Mg3TiCo3Rh [I2_12_12_1] by MACE-MPA-0 (machine-learned potential) -> bulk elastic modulus 116 GPa
Sc3AsSe [P21/m] by PET-MAD-S 1.6 (machine-learned potential) -> bulk elastic modulus 72 GPa
CoCu3Ni [Cm] by PET-OMat-S (machine-learned potential) -> bulk elastic modulus 165 GPa
Ta4SnC2P [P-6m2] by DFT-PBEsol -> bulk elastic modulus 212 GPa
Al4SeS5 [Cm] by r²SCAN+D3(BJ) -> bulk elastic modulus 44 GPa
Ti2SnO6 [P-31m] by SevenNet-0 (machine-learned potential) -> bulk elastic modulus 192 GPa
Li3CdTi4Al4Ga4 [Fmm2] by MACE-MPA-0 (machine-learned potential) -> bulk elastic modulus 87 GPa
Nb3V2W3 [Cmmm] by MACE-MPA-0 (machine-learned potential) -> bulk elastic modulus 234 GPa
Cd2HgZn3Te6 [P31m] by DFT-PBEsol -> bulk elastic modulus 45 GPa
Mg2Pd2Pt4B [I4/mmm] by PET-OMat-S (machine-learned potential) -> bulk elastic modulus 168 GPa
Cu2Au6In [Immm] by DFT-r2SCAN -> bulk elastic modulus 138 GPa
Hf4Ir4Co2Ni2Al3Ga [Fmm2] by MACE-MPA-0 (machine-learned potential) -> bulk elastic modulus 197 GPa